First-principles data

MACE-MPA-0 (machine-learned potential) gives orthorhombic TiWCo5CuAl4 (Pmmm) (remark: without LO-TO splitting) a highest optical phonon frequency at Γ of 346 cm-1.